r2SCAN gives In5AlNP5 [P1, no. 1] a cell parameter a of 4.008 Å, a lattice parameter b of 6.964 Å and a cell length c of 10.65 Å. r2SCAN predicts that the neutral V_Sr defect (15-fold site) in Sr3Zn3Al [P-1, no. 2] (28-atom cell) has an average outward displacement of the defect's nearest neighbors of -0.102 Å and a largest displacement of a host atom of 1.413 Å. mBEEF predicts that the neutral V_Ga defect (site 1 of 3) in Ga3Al5N7As [Cm, no. 8] (32-atom cell) has a density of states N(E) averaged over approximately EF ± 0.4 eV of 0.055 states/eV per atom. HSE06 predicts that the neutral V_As defect in CaGa2As2O7 [R32, no. 155] (36-atom cell, from the pure elements) (remark: doubtful) has an E_form of 8.3 eV.